DFT results

Within ωB97M-V//ωB97X-D3(BJ), the gas-phase dissociative ionization e⁻ + MoCp(CO)3 → Mo(CO)3⁺ + Cp + 2 e⁻ (remark: not checked against measurements) is found to have a thermochemical reaction threshold ΔE(0 K) of 11.76 eV.
Within HSE06 on r2SCAN+rVV10 geometries, Si_Al at the 180° domain wall parallel to (101̄0) in hexagonal wurtzite AlN (IDB* zigzag inversion boundary, net charge +1 on the defect, defect density on the wall 1 per 93 Å², wall moving as a whole flat front) (remark: not checked against measurements) is found to have a domain-wall motion barrier without the defect, for the same wall area of 3.071 eV.
Co in an interstitial position in 4H-SiC (P6₃mc) (total spin moment of 2 μB in the +1 charge state and 1 μB in the 0 charge state, with a metastable structure in the 0 charge state) was studied in HISS + one-dimensional multiphonon theory with HSE06 coupling (remark: one charge is never the lowest (negative U); a lower electronic state was found; one vibration describes it poorly; other routes probably dominate; such values missed their lab check badly, and real capture can be far faster), where its direct multiphonon electron capture cross-section at room temperature, charge state +1 equals 8.6e-15 cm².
Within r2SCAN+rVV10, AsH3 adsorbed on hydroxylated monoclinic ZrO2(-111), with 4.5 bridging OH per nm² (coverage 0.75 per nm², intact) is found to have a Bader net charge on the adsorbed molecule or its fragments of 0.05 e and a ΔE_vac on adsorption of -0.19 eV.
LiPdIn2 (Fm-3m) was studied in DFT-PBEsol, where its a-axis lattice constant equals 6.513 Å.
Within RPBE-D3//r2SCAN+rVV10, HF adsorbed on GaAs(100)-(2×2), ending in As-S pairs (molecular adsorption, coverage 0.78 nm⁻²) (remark: not checked against measurements) is found to have an adsorbate binding energy Eb (more negative = stronger binding) of -0.30 eV.
An O atom (bonded to 2 In, 1 Ga and 1 Zn at 1.96 to 2.19 Å) in amorphous 2:2:1 indium-gallium-zinc oxide (melt-quench model no. 5, without defects) was studied in r2SCAN with semicore states (remark: such values missed their lab check; a learned potential made the glass), where its NQCC C_Q for ¹⁷O equals 4.61 MHz.
The reaction Si-O + CH3OH → Si-OCH3 + H-O of one molecule with one Si-O bond in SiO₂ glass (one representative site, d(Si–O) = 1.63 Å, ∠Si–O–Si = 126°, attacked Si bound to 4 O, leaving O to 2 Si) was studied in rev-vdW-DF2 on r2SCAN+rVV10 geometries (remark: the same calculation in r2SCAN+rVV10 missed its lab check on reaction energies; a learned potential made the glass), where its reaction energy relative to the gas-phase molecule and the pristine glass (negative = exothermic) equals 0.62 eV.
Within ωB97X-D3(BJ), gaseous SnCl(OH) (name: chloro(hydroxo)tin) is found to have a Sn Hirshfeld charge of 0.52 e, a Cl Hirshfeld charge of -0.28 e and a Hirshfeld charge on the OH ligand of -0.24 e.
O in place of one Sc atom 2.6 Å below the Al/Sc-terminated Al3Sc(111) surface (O relaxes off the site) was studied in BEEF-vdW on rescaled rev-vdW-DF2 geometries (remark: the same calculation in rev-vdW-DF2 missed its lab check on pure metals; metastable, as the impurity lies lower away from the site), where its substitution energy of O for Sc (O referenced to gas-phase H₂O minus H₂, Sc to solid Sc) equals 1.41 eV and its segregation energy relative to the equivalent site 4.9 Å below the surface (negative if this site is favored) equals -0.51 eV.
A Zn atom (neighbours O at 1.91, 1.96, 1.99 and 2.03 Å; nearest metal Zn at 2.94 Å; 4.34 Å from the defect) at an O vacancy (charge +1; the missing O was bonded to 1 Ga and 3 Zn; nearest metals Ga at 2.0 Å, Zn at 2.2 Å, Zn at 2.3 Å, Zn at 2.7 Å and Zn at 3.3 Å) in non-crystalline Ga-Zn oxide of metal composition Ga:Zn = 1:2 was studied in DFT (r2SCAN) (remark: not checked against measurements; a learned potential made the glass; the isotropic part lacks core polarization; this form is never the stable one in HSE06), where its a_iso(⁶⁷Zn) equals 11.7 MHz, its smallest-magnitude ⁶⁷Zn A-tensor principal component equals 10.7 MHz, its principal ⁶⁷Zn hyperfine coupling constant of intermediate magnitude equals 11.4 MHz and its ⁶⁷Zn hyperfine tensor eigenvalue of greatest magnitude equals 12.9 MHz.
Pd₅ZnP (P4/mmm) was studied in RPBE + Boltzmann transport (remark: the same calculation in r2SCAN missed its lab check), where its ρa(295 K), phonon-limited equals 14.8 μΩ-cm, its electron-phonon resistivity at 295 K along [001] equals 12.4 μΩ-cm and its directionally averaged electron-phonon resistivity at 295 K equals 13.9 μΩ-cm.
an isolated neutral Al–Ba atom pair (lowest electronic state found, unrestricted calculation) was studied in scalar-relativistic r2SCAN, where its Nα − Nβ at R = 0.6 Å equals 3, its Nα − Nβ at R = 0.7 Å equals 3, its Nα − Nβ at R = 0.8 Å equals 5, its Nα − Nβ at R = 0.9 Å equals 5, its Nα − Nβ at R = 1 Å equals 5 and its Nα − Nβ at R = 1.1 Å equals 3.
an isolated neutral Br–Kr atom pair (vs. Ecm, classical scattering on the repulsive part of V(r), lowest state found) was studied in scalar-relativistic PBE0 (remark: not checked against measurements), where its diffusion cross-section Q⁽¹⁾ at E = 100 eV equals 4.75 Å², its diffusion cross-section Q⁽¹⁾ at E = 300 eV equals 2.83 Å², its diffusion cross-section Q⁽¹⁾ at E = 1000 eV equals 1.48 Å² and its diffusion cross-section Q⁽¹⁾ at E = 3000 eV equals 0.775 Å².
N_O in amorphous In-Ga-Zn-O (In:Ga:Zn = 1:1:2) (O site, d(Ga–O) = 1.79, 1.85 Å and d(Zn–O) = 1.94 Å in the defect-free cell) was studied in HISS (remark: a learned potential made the glass; not checked against measurements, and a related check on crystals missed; a single hole may be bound too weakly; one site in one model), where its charge-state transition level (+1/0) under the CBM equals 1.28 eV, its charge-state transition level (0/-1) under the CBM equals 1.24 eV, its charge-state transition level (+1/0) referenced to the VBM equals 2.14 eV and its charge-state transition level (0/-1) referenced to the VBM equals 2.18 eV.
a free-standing (100) film of 6 cation layers cut from antipolar orthorhombic (Pbca) HfO2 (indexed on a 10.0 × 5.2 × 5.0 Å cell, with 2 NH3 taken up on each face per 26 Å² cell) was studied in HSE06 on r2SCAN+rVV10 geometries (remark: this method missed its lab check; sensitive to the arrangement of H; the k-mesh can miss a band edge), where its ionization energy from the bulk VBM averaged over both surfaces equals 6.10 eV.